Simulation summary

formula	system	method	remark	E<sub>B</sub>(O 1s) − ⟨E<sub>B</sub>(O 1s, defect-free film)⟩ [eV]
low-density non-crystalline InGaZnO<sub>4</sub> (mass density 4.75 g/cm³)	O atom (neighbours Ga at 1.87 Å (which has 4 O), Ga at 1.88 Å (4 O), Zn at 1.91 Å (4 O)), defect-free, melt-quenched sample 5	r²SCAN ΔSCF	not checked against measurements; a learned potential made the glass	0.83